Computed values

1. Se2 Te1 (P2_1/c, #14): r²SCAN+rVV10 energy above hull 53 meV/atom, cohesive energy 2.60 eV/atom, density 5.27 g/cm³, formation energy with spin-orbit coupling 0.037 eV/atom
2. V-Co-Al compound V12CoAl3 (Pmmm, #47): r2SCAN nearest neighbours (V–V) 2.18 Å, nearest neighbours (V–Co) 2.57 Å, nearest neighbours (V–Al) 2.62 Å
3. Co4ZnGa5 (P4/mmm): r2SCAN field gradient Vzz (Zn) -1.21 ×10²¹ V/m², field gradient's asymmetry (Zn) 0.00, quadrupole coupling size (Zn) 3.58 MHz, highest NQR line (Zn) 1.07 MHz
4. Br2 Cl4 K2 Nb1 (C2/m, #12): r²SCAN+rVV10 electrons per atom (filled shells, K 3p) 6.0, band centre from the valence band top (filled shells, K 3p) -14.03 eV, electrons per atom (filled shells, Nb 4d) 3.6, electrons per atom (filled shells, Br 4p) 5.5, band centre from the valence band top (filled shells, Br 4p) -3.29 eV, electrons per atom (filled shells, Cl 3p) 5.5
5. Sr-Ni-Zn compound SrNi4Zn8 (I4/mmm, #139): r2SCAN nearest neighbours (Ni–Zn) 2.49 Å, nearest neighbours (Sr–Zn) 2.96 Å
6. Ba2Ni3As4 (Fmmm): r2SCAN electrons per atom (filled shells, Ba 5p) 6.0, band centre from the Fermi level (filled shells, Ba 5p) -13.83 eV, electrons per atom (filled shells, Ni 3d) 8.9, band centre from the Fermi level (filled shells, Ni 3d) -1.87 eV, electrons per atom (filled shells, As 4s) 1.8, band centre from the Fermi level (filled shells, As 4s) -10.88 eV
7. Pd2Cu2Zn3 (C2/m): r2SCAN states at the Fermi level 0.26 per eV per atom
8. CaMg4Au (Pmma): r2SCAN mean Bader charge (Ca) 1.30 e, mean Bader charge (Mg) 0.71 e, mean Bader charge (Au) -4.14 e